{"formula": "amorphous In-Ga-Zn oxide (In:Ga:Zn = 2:1:1)", "case": "Ga atom (bonded to 4 O at 1.83 to 1.92 Å), defect-free, quenched sample 7", "xc": "r²SCAN with semicore states", "remark": "such values missed their lab check; a learned potential made the glass", "quadrupole coupling C_Q of ⁷¹Ga [MHz]": 26.0}
{"formula": "amorphous In-Ga oxide (In:Ga = 1:1)", "case": "Ga atom (bonded to 6 O at 1.88 to 2.16 Å), defect-free, quenched sample 1", "xc": "r²SCAN with semicore states", "remark": "such values missed their lab check; a learned potential made the glass", "quadrupole coupling C_Q of ⁷¹Ga [MHz]": -22.5}
{"formula": "amorphous InGaZnO4 (cooled at 270 K/ps)", "case": "Ga atom (bonded to 4 O at 1.82 to 1.92 Å), defect-free, quenched sample 5", "xc": "HSE06 on r²SCAN geometries", "remark": "such values missed their lab check; a learned potential made the glass", "quadrupole coupling C_Q of ⁷¹Ga [MHz]": 17.1}
{"formula": "amorphous Ga-Zn mixed oxide with a molar Ga-to-Zn ratio of 2:1", "case": "Ga atom (bonded to 4 O at 1.83 to 1.95 Å), non-defective cell, melt-quench realization 1", "xc": "LAK on r²SCAN geometries", "remark": "such values missed their lab check; a learned potential made the glass; the sign means little, as η is near 1", "quadrupole coupling C_Q of ⁷¹Ga [MHz]": 20.3}